DFT results

* Hf5Bi [P-62m]: r2SCAN net magnetic moment 0.00 μB per atom